At the HSE12s level, BaMgAg2V2O8 (P-3, no. 147) shows a compression modulus of 89 GPa.